At the r2SCAN level, InO3Sb [#148] (remark: doubtful: it includes the strain energy of another functional's geometry) shows an energy of formation of -1.63 eV/atom.